Simulation summary

formula	system	functional	remark	result
dissociation step *CF3CO → *CF3 + *CO on N/Rh(111) with 4.0 N atoms per nm² already on the surface	simulation cell of 1.01 nm² in the surface plane	harmonic transition-state theory on r2SCAN+rVV10//rev-vdW-DF2	the same calculation in rev-vdW-DF2 missed its lab check on clean surfaces' barriers; the slab's lower magnetic state isn't used	base-10 logarithm of the forward reaction rate constant in s⁻¹ at 200 °C -2.4; base-10 logarithm of the forward reaction rate constant in s⁻¹ at 300 °C 0.4; base-10 logarithm of the forward reaction rate constant in s⁻¹ at 400 °C 2.4; base-10 logarithm of the per-site reverse rate constant in s⁻¹ at 300 °C and unit coverages -8.9
dissociation step *CCHOH → *CHC + *OH on the (0001) facet of Ru	-	harmonic transition-state theory on optB88-vdW//rev-vdW-DF2	the same calculation in rev-vdW-DF2 missed its lab check on barriers	base-10 logarithm of the forward reaction rate constant in s⁻¹ at 200 °C 6.7; base-10 logarithm of the forward reaction rate constant in s⁻¹ at 300 °C 7.8; base-10 logarithm of the forward reaction rate constant in s⁻¹ at 400 °C 8.6; base-10 logarithm of the per-site reverse rate constant in s⁻¹ at 300 °C and unit coverages 3.0
dissociation step *MoO(OH)I2 → *MoOI2 + *OH on the (110) facet of Mo	-	harmonic transition-state theory on rev-vdW-DF2	this method missed its lab check on barriers; further bonds break past the saddle	base-10 logarithm of the forward reaction rate constant in s⁻¹ at 200 °C 8.1; base-10 logarithm of the forward reaction rate constant in s⁻¹ at 300 °C 8.9; base-10 logarithm of the forward reaction rate constant in s⁻¹ at 400 °C 9.5; base-10 logarithm of the per-site reverse rate constant in s⁻¹ at 300 °C and unit coverages 6.9
reaction Ir(CH2CHCHCH2)(Cp)* → Ir(CH2CHCHCH2)* + (Cp)* on Ir(111)	-	harmonic transition-state theory on optB88-vdW//rev-vdW-DF2	the same calculation in rev-vdW-DF2 missed its lab check on barriers; the saddle is mainly another motion than the bond's breaking	base-10 logarithm of the forward reaction rate constant in s⁻¹ at 200 °C 4.8; base-10 logarithm of the forward reaction rate constant in s⁻¹ at 300 °C 6.2; base-10 logarithm of the forward reaction rate constant in s⁻¹ at 400 °C 7.2; base-10 logarithm of the per-site reverse rate constant in s⁻¹ at 300 °C and unit coverages -18.8; log₁₀ of the surface reaction probability per collision from the gas phase at 300 °C -2.6
the reaction MoO2Cl2* → MoOCl2* + O* on Mo/Si-terminated tetragonal MoSi2(110)	-	harmonic transition-state theory on RPBE//rev-vdW-DF2	it probably has a faster way to split	base-10 logarithm of the forward reaction rate constant in s⁻¹ at 200 °C 9.0; base-10 logarithm of the forward reaction rate constant in s⁻¹ at 300 °C 9.7; base-10 logarithm of the forward reaction rate constant in s⁻¹ at 400 °C 10.2; base-10 logarithm of the per-site reverse rate constant in s⁻¹ at 300 °C and unit coverages 8.9; log₁₀ of the surface reaction probability per collision from the gas phase at 300 °C 0.0
reaction Ti(CH3NCH2)(N(CH3)2)2(Cp)* → Ti(N(CH3)2)2(Cp)* + CH3NCH2* on Al-terminated γ-TiAl(110)	-	harmonic transition-state theory on optB88-vdW//rev-vdW-DF2	the same calculation in rev-vdW-DF2 missed its lab check on barriers; the program warned about an electronic state	base-10 logarithm of the forward reaction rate constant in s⁻¹ at 200 °C 7.7; base-10 logarithm of the forward reaction rate constant in s⁻¹ at 300 °C 8.4; base-10 logarithm of the forward reaction rate constant in s⁻¹ at 400 °C 8.9; base-10 logarithm of the per-site reverse rate constant in s⁻¹ at 300 °C and unit coverages -1.3
surface reaction cyclo[CH2CH2CH2CH2CH2CH2CH2CH2]* → cyclo[CH2CH2CH2CH2CH2CH2CH2CH]* + H* on a θ-CuAl2(001) surface terminated by Al	-	harmonic transition-state theory on r2SCAN+rVV10//rev-vdW-DF2	the same calculation in rev-vdW-DF2 missed its lab check on barriers	base-10 logarithm of the forward reaction rate constant in s⁻¹ at 200 °C -0.8; base-10 logarithm of the forward reaction rate constant in s⁻¹ at 300 °C 1.5; base-10 logarithm of the forward reaction rate constant in s⁻¹ at 400 °C 3.2; base-10 logarithm of the per-site reverse rate constant in s⁻¹ at 300 °C and unit coverages 4.9; log₁₀ of the surface reaction probability per collision from the gas phase at 300 °C -10.5
the reaction Ta(NH2)Cl2* → Ta(NH)Cl2* + H* on N-terminated ε-TaN(10-11)	-	harmonic transition-state theory on optB88-vdW//rev-vdW-DF2	the same calculation in rev-vdW-DF2 missed its lab check on barriers	base-10 logarithm of the forward reaction rate constant in s⁻¹ at 200 °C 4.2; base-10 logarithm of the forward reaction rate constant in s⁻¹ at 300 °C 5.7; base-10 logarithm of the forward reaction rate constant in s⁻¹ at 400 °C 6.8; base-10 logarithm of the per-site reverse rate constant in s⁻¹ at 300 °C and unit coverages -8.2